trigonal AgRhS₂ (P3̄m1) by r²SCAN+D3(BJ)-ATM (remark: without LO-TO splitting) => highest Γ-point phonon frequency 312 cm⁻¹